formula, space group, theory, remark, result
P₂S₇, "P2₁/c, #14", r2SCAN+rVV10, -, high-frequency edge of the phonon DOS 721 cm⁻¹; centroid of the phonon DOS 279 cm⁻¹; Debye characteristic temperature from the first moment of the phonon spectrum 536 K; widest phononic band gap 122 cm⁻¹; E_ZPE 51.9 meV atom⁻¹; specific heat at constant volume at 298 K 0.651 J/g·K
BaCoO₂, "P3₁21, #152", r2SCAN+U, -, high-frequency edge of the phonon DOS 635 cm⁻¹; centroid of the phonon DOS 244 cm⁻¹; Debye characteristic temperature from the first moment of the phonon spectrum 468 K; widest phononic band gap 133 cm⁻¹; E_ZPE 45.4 meV atom⁻¹; specific heat at constant volume at 298 K 0.379 J/g·K
beta-tellurium trioxide, -, r2SCAN, -, high-frequency edge of the phonon DOS 873 cm⁻¹; frequency of the highest longitudinal optical (LO) mode at the Γ point 873 cm⁻¹; centroid of the phonon DOS 419 cm⁻¹; Debye characteristic temperature from the first moment of the phonon spectrum 804 K; widest phononic band gap 127 cm⁻¹; E_ZPE 78.0 meV atom⁻¹
Bi2FeO6, P42/mnm, r2SCAN+U, "has imaginary modes; may be too low, without LO-TO splitting", high-frequency edge of the phonon DOS 593 cm⁻¹
Ca₃Mn₂V₃O₁₂, "Ia3̄d, #230", r2SCAN+U, "has imaginary modes; may be too low, without LO-TO splitting", high-frequency edge of the phonon DOS 854 cm⁻¹
Ba2GaSbO6, Fm-3m, r2SCAN, -, high-frequency edge of the phonon DOS 720 cm⁻¹; centroid of the phonon DOS 301 cm⁻¹; Debye characteristic temperature from the first moment of the phonon spectrum 578 K; widest phononic band gap 67 cm⁻¹; E_ZPE 56.0 meV atom⁻¹; specific heat at constant volume at 298 K 0.364 J/g·K
Sr₄HfO₆, "R3̄c, #167", r2SCAN, -, high-frequency edge of the phonon DOS 631 cm⁻¹; centroid of the phonon DOS 260 cm⁻¹; Debye characteristic temperature from the first moment of the phonon spectrum 498 K; widest phononic band gap 58 cm⁻¹; E_ZPE 48.3 meV atom⁻¹; specific heat at constant volume at 298 K 0.376 J/g·K
KPb2Br5, I4/mcm, r2SCAN+rVV10, -, high-frequency edge of the phonon DOS 157 cm⁻¹; frequency of the highest longitudinal optical (LO) mode at the Γ point 155 cm⁻¹; centroid of the phonon DOS 81 cm⁻¹; Debye characteristic temperature from the first moment of the phonon spectrum 156 K; widest phononic band gap 0 cm⁻¹; E_ZPE 15.1 meV atom⁻¹
L21 Rh₂MnAl, -, r2SCAN, -, high-frequency edge of the phonon DOS 339 cm⁻¹; centroid of the phonon DOS 209 cm⁻¹; Debye characteristic temperature from the first moment of the phonon spectrum 401 K; widest phononic band gap 27 cm⁻¹; E_ZPE 38.9 meV atom⁻¹; specific heat at constant volume at 298 K 0.316 J/g·K
BaMn2Bi2, I4/mmm, r2SCAN+rVV10, "may be too low, without LO-TO splitting", high-frequency edge of the phonon DOS 190 cm⁻¹
YWN3, Cmcm, r2SCAN, -, high-frequency edge of the phonon DOS 983 cm⁻¹; frequency of the highest longitudinal optical (LO) mode at the Γ point 981 cm⁻¹; centroid of the phonon DOS 393 cm⁻¹; Debye characteristic temperature from the first moment of the phonon spectrum 754 K; widest phononic band gap 21 cm⁻¹; E_ZPE 73.1 meV atom⁻¹
scandium fluoride, "P6/mmm, #191", r2SCAN, -, high-frequency edge of the phonon DOS 664 cm⁻¹; frequency of the highest longitudinal optical (LO) mode at the Γ point 664 cm⁻¹; centroid of the phonon DOS 281 cm⁻¹; Debye characteristic temperature from the first moment of the phonon spectrum 538 K; widest phononic band gap 114 cm⁻¹; E_ZPE 52.2 meV atom⁻¹
mercury selenide, "P6₃/m, #176", r2SCAN+rVV10, "may be too low, without LO-TO splitting", high-frequency edge of the phonon DOS 205 cm⁻¹
Cd₂FeGeO₄, "P1, #1", r2SCAN+U, -, high-frequency edge of the phonon DOS 738 cm⁻¹; frequency of the highest longitudinal optical (LO) mode at the Γ point 735 cm⁻¹; centroid of the phonon DOS 280 cm⁻¹; Debye characteristic temperature from the first moment of the phonon spectrum 537 K; widest phononic band gap 195 cm⁻¹; E_ZPE 52.1 meV atom⁻¹
Ti3Se, Cmcm, r2SCAN, -, high-frequency edge of the phonon DOS 309 cm⁻¹; centroid of the phonon DOS 212 cm⁻¹; Debye characteristic temperature from the first moment of the phonon spectrum 407 K; widest phononic band gap 0 cm⁻¹; E_ZPE 39.5 meV atom⁻¹; specific heat at constant volume at 298 K 0.408 J/g·K
MnPSe₄, "C2/m, #12", r2SCAN+rVV10, -, high-frequency edge of the phonon DOS 378 cm⁻¹; centroid of the phonon DOS 179 cm⁻¹; Debye characteristic temperature from the first moment of the phonon spectrum 343 K; widest phononic band gap 0 cm⁻¹; E_ZPE 33.3 meV atom⁻¹; specific heat at constant volume at 298 K 0.347 J/g·K